First-principles data

Pd5Te in C2/m, (110) surface, 9.2 Å film | optB86b-vdW (remark: doubtful: it includes the strain energy of another functional's geometry) | γ_surf: 1.31 J m⁻²
Al5PAsSb3 in No. 44 | SG4 (remark: doubtful: it includes the strain energy of another functional's geometry) | E_form: -0.15 eV per atom